formula & space group & method & result \\
\hline
orthorhombic Ir$_{2}$S$_{3}$ & Pbcn, #60 & DFT-HSE06 & calculated least direct gap 1.82 eV; calculated band gap with spin-orbit coupling 1.70 eV \\
cubic Cs$_{2}$PtSn$_{12}$ & Fm-3, #202 & DFT-HSE06 & calculated least direct gap 1.19 eV \\